Computed values

- Sr2VN3 (space group C2/c): HSE calculated direct gap Eg^dir 2.59 eV
- Na2NiP2 (space group Cmcm, no. 63): HSE calculated direct gap Eg^dir 1.24 eV
- Pd3V2S8 (space group Pbam, no. 55): HSE calculated direct gap Eg^dir 1.13 eV
- Tl3(SO4)F (space group P-43m, no. 215): HSE calculated direct gap Eg^dir 4.22 eV
- KSb4F13 (space group I4/m): HSE06+D3 calculated direct gap Eg^dir 6.19 eV, crystal density 4.51 g/cm3, formation energy ΔEcp relative to the most competing phases 67 meV per atom [measured: KSb4F13 (I-4): density 4.32 g/cm³ (measured density)]
- potassium difluorodioxoiodate (KIO2F2) (space group Pca21, no. 29): HSE calculated direct gap Eg^dir 4.82 eV
- ScHO (space group P21/c, no. 14): r²SCAN calculated direct gap Eg^dir 3.87 eV
- KNbSe2 (space group P63/mmc, no. 194): HSE calculated direct gap Eg^dir 1.38 eV
- Lu2CCl2 (space group P3m1, no. 156): HSE calculated direct gap Eg^dir 1.82 eV
- mercury(II) tungstate (HgWO4) (space group C2/c, no. 15): HSE calculated direct gap Eg^dir 4.20 eV, crystal density 8.86 g/cm3, formation energy ΔEcp relative to the most competing phases 9 meV per atom [measured: density 9.212 g/cm³ (monoclinic)]
- Bi2GaReO8 (space group Amm2, no. 38): HSE calculated direct gap Eg^dir 4.58 eV
- LiCoS2 (space group P-3m1): HSE calculated direct gap Eg^dir 2.52 eV
- TlInSnTe4 (space group I222, no. 23): HSE calculated direct gap Eg^dir 1.43 eV
- BaMg2F6 (space group Fm-3m, no. 225): HSE calculated direct gap Eg^dir 9.59 eV, crystal density 3.94 g/cm3, formation energy ΔEcp relative to the most competing phases 27 meV per atom
- BeB2CN4 (space group Cm, no. 8): HSE calculated direct gap Eg^dir 5.02 eV
- potassium tetrabromoplatinate (K2PtBr4) (space group P4/mmm, no. 123): HSE calculated direct gap Eg^dir 2.85 eV
- Zn2SeBr2 (space group P-4m2, no. 115): HSE06+D3 calculated direct gap Eg^dir 3.30 eV, crystal density 4.78 g/cm3, formation energy ΔEcp relative to the most competing phases 6 meV per atom
- LiInSeS (space group Pmm2, no. 25): HSE calculated direct gap Eg^dir 2.29 eV, crystal density 3.97 g/cm3, formation energy ΔEcp relative to the most competing phases 11 meV per atom
- Ca3Al2As4 (space group C2/c, no. 15): r2SCAN+rVV10 calculated direct gap Eg^dir 1.39 eV
- hexagonal La2O2S (space group P-3m1): HSE calculated direct gap Eg^dir 4.42 eV
- Cs6OSe2 (space group Fm-3m, no. 225): HSE06+D3 calculated direct gap Eg^dir 3.03 eV, crystal density 5.04 g/cm3, formation energy ΔEcp relative to the most competing phases -17 meV per atom
- Cd(HCO2)2 (space group Imm2): HSE calculated direct gap Eg^dir 5.53 eV
- RbNbSeS2 (space group Cc): HSE calculated direct gap Eg^dir 0.76 eV
- ThH2Br2 (space group Cmcm, no. 63): HSE calculated direct gap Eg^dir 0.61 eV